With B2GP-PLYP-D3(BJ)//ωB97X-D3(BJ), we obtain for the gas-phase dissociative electron attachment e⁻ + AlMe3(OMe2) → AlMe2(OMe2)⁻ (as loosely held pieces) + CH3 (remark: not checked against measurements) a thermodynamic energy threshold E$_{thr}$ at 0 K of 3.35 eV.
With CCSD(T)//ωB97X-D3(BJ), we obtain for the gas-phase dissociative electron attachment e⁻ + ZnEt(OSiH3) → Zn(OSiH3) + C2H5⁻ (remark: not checked against measurements) a thermodynamic energy threshold E$_{thr}$ at 0 K of 3.36 eV.